Calculated properties

We ran DFT (r2SCAN) on calcium molybdenum oxide (Ca$_{2}$MoO$_{4}$) (No. 64) (at 8 GPa) and found that its density of states within about 0.4 eV of the Fermi level is 0.295 states/eV per atom.

When zirconium vanadium tin selenide (ZrV$_{2}$SnSe$_{8}$) (No. 164) (ISPIN = 1) is calculated with r²SCAN+D3(BJ), the density of states within about 0.4 eV of the Fermi level is 0.561 states/eV per atom and the energy relative to the ferromagnetic start is 341.8 meV per V atom.